Calculated properties

r2SCAN meta-GGA gives Ge1 O8 W3 (space group P3m1) a ρ_calc of 9.95 g cm⁻³, a formation energy with respect to competing phases of 109 meV/atom and a cohesive energy (E_coh) of 6.20 eV atom⁻¹.

r2SCAN meta-GGA gives NaV2F6 (space group P42/mnm) a cell volume per atom of 12 Å³/atom.

DFT (PBE) predicts that Np1 Pd1 Te1 (space group P6₃/mmc) has a ρ_calc of 11.09 g cm⁻³, a formation energy with respect to competing phases of 152 meV/atom and a D(E_F) of 0.68 per eV per atom.

DFT (PBE) gives Ca1 Ni3 O6 (space group C2/m) (compare: mixture) a V_atom (PBE) of 11.89 Å³/atom, a PBE formation energy of -1.243 eV atom⁻¹ and a maximum atomic magnetic moment (PBE) of 0.84 Bohr magnetons.